DFT results

compound & space group & system & method & remark & result \\
\hline
GeMg₄S₂Te₃ & Cm & fixed Mg₄GeSe₃S₂ cell & GGA-PBEsol & without LO-TO splitting & maximum zone-center phonon frequency (no LO-TO splitting) 355 1/cm \\
AgCuLaY & F4̄3m & - & PET-OMat-S (machine-learned potential) & - & average volume per atom 24.6 A^3/atom \\
RhSiV₆ & Pm3̄ & - & HSE06 & - & average volume per atom 12.9 A^3/atom \\
AlBaSr₂ & P4mm & - & GGA-PBEsol & - & B_0 16 GPa \\
B19 MoRh & Pmma & - & GGA-PBEsol & - & N(E) within ~0.2 eV of E_F 0.764 states/eV per atom; mean Fermi speed 5.105 10⁵ m/s; Voigt–Reuss–Hill shear modulus 151.1 GPa; aggregate Young's modulus Y (VRH) 387.3 GPa; polycrystalline Poisson's ratio ν (Hill average) 0.282; v_L (polycrystal) 6.554 km s⁻¹ \\
As₆Ga₄In₃P & Cm & - & HISS & - & average volume per atom 24.3 A^3/atom \\
AlScSi & I4₁md & - & r²SCAN & doubtful & bulk resistivity at room temperature 35.7 μΩ cm \\
Cl₄CsF₂KMn & I4̄m2 & - & WC & - & average electron effective mass 1.19 m_e \\
Cl₆LuRb₃ & R3̄ & - & HSE06 & - & formation energy per atom -2.26 eV per atom \\
AgAu₂In₃ & R3m & - & PET-OMAD-S (machine-learned potential) & - & single-crystal elastic constant C44 5.08 GPa; polycrystalline Poisson's ratio ν (Hill average) 0.448; v_L (polycrystal) 2.838 km s⁻¹; transverse elastic wave velocity in the polycrystal 0.872 km s⁻¹; Debye temperature (elastic) 104.9 K \\
Ga₄SeTe₃ & Pm & sheared by +3% between the [100] and [010] axes & r2SCAN+D3(BJ) & without LO-TO splitting & maximum zone-center phonon frequency (no LO-TO splitting) 291 1/cm \\
AgAsCu₂Te₄ & I4̄2m & +0.8% (001) biaxial strain & HSE06 & - & average volume per atom 28.4 A^3/atom \\